Computed values

Formula	Symmetry	System	Theory	Remark	Result
Ti3Pt3Ge2Si	P-62m	-	PBEsol+DMFT	-	computed band-gap energy 0.0 eV
CaMgZn₂Se₄	#38	-	HSE06 hybrid DFT	-	ΔE_f -1.2 eV per atom
In7N2PAs4	Imm2	neutral In vacancy (site 5 of 7), 28-atom cell, from the pure elements	r²SCAN+D3(BJ)-ATM	-	formation energy E_f 3.9 eV
BaCa₂MgSnSiO₈	#143	-	AM05	-	average electron effective mass 0.49 m₀
AlAsSiS	#156	-	r²SCAN+D4+SOC	-	direction-averaged hole mass m_h (harmonic mean) 0.506 m₀
In₆Ga₂P₃As₅	#1	neutral Ga(P) center (next to 2 Ga and 2 In), cell size N_atoms = 32	r2SCAN meta-GGA	-	average outward relaxation of the first-neighbor shell around the defect 0.050 Å; maximum displacement of a host atom from its unrelaxed position 0.088 Å
SnSb₂Te₄	#166	vanadium dopant on a Sb site, 1 of 8 replaced	r²SCAN+rVV10	-	maximum spin magnetic moment on a single atom 2.530 μB
YPd₆Sb₄	#187	neutral V(Sb) center (6-fold site), 33-atom simulation cell, with respect to the elemental phases	HSE06 hybrid DFT	doubtful: it includes the strain energy of another functional's geometry	formation energy E_f 1.6 eV
Y₃Zn₉Al₂	#12	Cd(Al) center, 1 of 4 replaced	r2SCAN meta-GGA	-	a-axis length 13.44 Å; cell length b 9.227 Å; cell length c 4.258 Å; ⟨d⟩ from the doped site to its 8 NNs 2.790 Å; volume change per atom 0.984 %
CsO₃Cl	#160	-	DFT-LDA	-	computed widest gap in the density of states around E_F 5.170 eV; computed occupied-unoccupied gap 5.170 eV
CaBiO₂Cl	#11	-	r2SCAN meta-GGA	-	computed band-gap energy 4.0 eV
Co₂Ni₂Cu₃	#166	-	r2SCAN meta-GGA	-	a-axis length 2.482 Å; cell length c 43.35 Å; D_calc 9.173 g cm⁻³; average nearest-neighbor distance ⟨d_NN⟩ 2.475 Å; minimum interatomic distance 2.470 Å
Cu2SnCl6	R-3	-	rVV10	-	B_0 21 GPa
CaMnF6	P312	Sr substituting for Ca, 1 in 6	vdW-DF	doubtful: it includes the strain energy of another functional's geometry	energy of substitution -0.2 eV
AgIn₅	#65	(010)-oriented surface, d_slab = 13.1 Å	DFT-LDA	doubtful: it includes the strain energy of another functional's geometry	surface formation energy 0.5 J/m^2
ZrTiPd	P4/nmm	(001) surface, 10.5 Å film	DFT (PBEsol)	-	surface formation energy 2.4 J/m^2